When ZrTa3C4 [C2/m] is calculated with GGA-PBEsol, the heat of formation is -0.75 eV per atom. We ran rVV10 on monoclinic MoWS3Se [Pm, No. 6] and found that its heat of formation is -0.84 eV per atom. When 1T-SnSSe is calculated with r2SCAN+D3(BJ), the heat of formation is -0.51 eV per atom. When orthorhombic Al2B4N3Sb3 [Amm2, No. 38] is calculated with r2SCAN+rVV10, the heat of formation is 0.32 eV per atom. When Ta2Ir [I4/mcm] is calculated with GGA-PBEsol (remark: doubtful: it includes the strain energy of another functional's geometry), the heat of formation is -0.41 eV per atom. When GaInN2 [P4/mmm] is calculated with PW91 (remark: doubtful: it includes the strain energy of another functional's geometry), the heat of formation is 0.25 eV per atom. We ran GGA-PBE on hexagonal Y4As2Se3 [P-6m2, No. 187] and found that its heat of formation is -1.46 eV per atom. We ran r2SCAN meta-GGA on monoclinic Sb2Ga2P3As [Pm, No. 6] and found that its heat of formation is -0.08 eV per atom. When trigonal WSnS4 [P-3m1, No. 164] is calculated with GGA-PBE (remark: doubtful: it includes the strain energy of another functional's geometry), the heat of formation is -0.30 eV per atom. When orthorhombic CoPt2Cu [Pmmm, No. 47] is calculated with GGA-PBE, the heat of formation is -0.11 eV per atom. We ran GGA-PBEsol on trigonal PbMgSe2 [P3m1, No. 156] and found that its heat of formation is -0.71 eV per atom. When tetragonal LaPd2P2 [I4/mmm, No. 139] is calculated with DFT-LDA (remark: doubtful: it includes the strain energy of another functional's geometry), the heat of formation is -1.06 eV per atom.